DFT results

bare α-quartz SiO2(0001) reconstructed into surface Si–O–Si bridges, etch step (*O)3SiF + HCl(g) → (*O)2SiClF + *OH (HCl breaking the Si-O back bond; once the site has reacted with 1 HF), in-plane cell area of 1.44 nm² by rev-vdW-DF2//r2SCAN+rVV10 (remark: not checked against measurements) => adsorption energy before reaction (negative if bound) -0.23 eV, reaction energy (from the separated reactants to the product) 0.73 eV, reaction energy (from the separated reactants to the product, at the best site found) 0.16 eV
GaN(10-10) at zero adsorbate coverage, etch step *GaCl + Cl2(g) → *GaCl-Cl + Cl (on 1 N), where Cl is shared with Ga (Cl2 splitting its Cl-Cl bond; once the site has reacted with 1 Cl2), cell area 0.99 nm² by HSE06-D3(BJ)//r2SCAN+rVV10 (remark: not checked against measurements) => adsorption energy before reaction (negative if bound) -0.69 eV
uncovered monoclinic HfO2 (001), etch step Cl2(g) → Cl (on 1 Hf and 1 O) + Cl (on 2 Hf), with the surface's Hf-O formed, and Hf-O parted (Cl2 breaking its Cl-Cl bond), cell area 1.06 nm² by rev-vdW-DF2//r2SCAN+rVV10 (remark: not checked against measurements; the surface is metastable, as it has a lower form) => adsorption energy before reaction (negative if bound) -0.70 eV, reaction energy (from the separated reactants to the product) -1.51 eV
β-Si3N4(0001) slab capped with 6.0 NH2/nm² and 6.0 NH/nm², etch step (*N)2(*NH)Sn(NH2) + HF(g) → (*N)2(*NH)SnF + NH3(g) (HF replacing NH2; Sn in place of the reacting Si atom), in-plane cell area of 1.50 nm² by rev-vdW-DF2//r2SCAN+rVV10 (remark: not checked against measurements) => adsorption energy before reaction (negative if bound) -0.85 eV, reaction energy (from the separated reactants to the separated products) -0.62 eV, reaction energy (from the separated reactants to the adsorbed products, before desorption) -0.83 eV, desorption energy of the gaseous product 0.21 eV
AlN(10-10) surface passivated with one fluorine atom on every top-layer aluminum and one hydrogen atom on every top-layer nitrogen, etch step *NH + HI(g) → I (on 1 Al) + *NH-H (HI splitting its H-I bond), in-plane cell area of 0.93 nm² by HSE06-D3(BJ)//r2SCAN+rVV10 (remark: not checked against measurements) => adsorption energy before reaction (negative if bound) -0.51 eV, reaction energy (from the separated reactants to the product) 1.67 eV
hydroxylated bixbyite In2O3(111), with 3.4 bridging OH per nm², reaction O-ZnCl* + H2O → O-Zn(OH)* + HCl (co-reactant's ligand exchange; following O-H* + ZnCl2 → O-ZnCl* + HCl; the grafted Zn is bonded to one O and one OH of the surface), 1.78 nm² cell by HSE06-D3(BJ)//r2SCAN+rVV10 (remark: not checked against measurements) => adsorption energy before reaction (negative if bound) -1.25 eV, reaction energy (from the separated reactants to the separated products) 1.30 eV, reaction energy (from the separated reactants to the separated products, at the best site found) 1.17 eV
β-ZrF4(100), ligand transfer F* + Al(CH3)3 → CH3* + AlF(CH3)2, which hands CH3 to a top Zr atom (originally bonded to 6 F; already with 1 CH3 in place of as many F), 1.54 nm² cell by r2SCAN+rVV10 (remark: not checked against measurements) => adsorption energy before reaction (negative if bound) -1.16 eV, reaction energy (from the separated reactants to the adsorbed products, before desorption) -0.75 eV, reaction energy (from the separated reactants to the separated products, in the surface's lowest form found) 0.45 eV
clean (010) facet of β-Ga2O3, ligand transfer O* + NbCl5 → O-NbCl4* + Cl*, which hands Cl to a top Ga atom (originally bonded to 3 O), cell area 1.37 nm² by r2SCAN+rVV10 (remark: not checked against measurements; the surface is metastable, as it has a lower form) => adsorption energy before reaction (negative if bound) -3.64 eV